Computed values

Formula	Space group	Case	Functional	Remark	Result
AgNi2AlO4	I-42m	-	SevenNet-l3i5 (machine-learned potential)	-	lowest zone-center optical phonon frequency (negative if imaginary) 48.83 cm⁻¹
orthorhombic Sc₃Sb₂Se	Immm, No. 71	-3.6% uniaxial strain along [100], other dimensions held	DFT-PBEsol	-	lowest zone-center optical phonon frequency (negative if imaginary) 53.49 cm⁻¹
rhombohedral PSeBr	R3m, No. 160	-	PET-OMat-S+D3(BJ) (machine-learned potential)	-	lowest zone-center optical phonon frequency (negative if imaginary) 94.94 cm⁻¹
Ge4Si3C	Pm	-2.4% biaxial strain in the (100) plane	DFT-PBEsol	-	lowest zone-center optical phonon frequency (negative if imaginary) 44.81 cm⁻¹
orthorhombic Al₂NP	Pmn2₁, No. 31	at 12 GPa	DFT-r2SCAN	-	lowest zone-center optical phonon frequency (negative if imaginary) 85.76 cm⁻¹
rhombohedral Mg₂Zn₂S₃Te	R3m, No. 160	+1.5% biaxial strain in the (0001) plane	DFT-HSE06	-	lowest zone-center optical phonon frequency (negative if imaginary) 36.78 cm⁻¹
cubic RuRhInSn	F4̄3m, No. 216	-	DFT-PBEsol	-	lowest zone-center optical phonon frequency (negative if imaginary) 148.3 cm⁻¹
tetragonal K₂TlVSe₄	I4̄2m, No. 121	at 0.5 GPa	DFT-r2SCAN	-	lowest zone-center optical phonon frequency (negative if imaginary) 42.64 cm⁻¹; mean high-frequency relative permittivity 5.961; long-wavelength index of refraction (isotropic average) 2.442
triclinic ZnSbSe₂S	P1̄, No. 2	-	r2SCAN+D3(BJ)	-	lowest zone-center optical phonon frequency (negative if imaginary) 43.52 cm⁻¹
Cs2LiOCl	P4/mmm	-	DFT-PBEsol	doubtful: two programs disagree under PBEsol	lowest zone-center optical phonon frequency (negative if imaginary) -38.26 cm⁻¹
Li2SnO3	Cmmm	-	DFT-HSE06	-	lowest zone-center optical phonon frequency (negative if imaginary) 243.1 cm⁻¹
Ca2AsI	R-3m	on the lattice of Ca2PI	DFT-PBEsol	-	lowest zone-center optical phonon frequency (negative if imaginary) 70.55 cm⁻¹